Simulation summary

| Compound | Space group | Case | Method | Remark | Surface energy σ [J/m²] |
|---|---|---|---|---|---|
| Ba8V2ON8 | P-1 | (011) surface | r2SCAN+rVV10 | - | 0.7 |
| Ni2Ta9S6 | P-62m | (51-60) surface, no spin | r²SCAN | perhaps lowered by a distortion | 1.5 |
| ZrCo2B2(105) surface | I4/mmm | without spin polarization | r²SCAN | - | 2.9 |
| KCaCl3 | Pnma | (121) surface | r2SCAN+rVV10 | - | 0.4 |
| Y2Rh3Ge | R-3m | (0001) surface | r²SCAN | - | 1.7 |
| Mg7Pd2Ga2 | C2/m | (111) surface | r²SCAN | - | 0.9 |
| Pd6SnSbTe(001) surface | I4mm | - | r²SCAN | - | 0.5 |
| Ti4Nb3Mo2 | P-1 | (-211) surface | r²SCAN | - | 2.2 |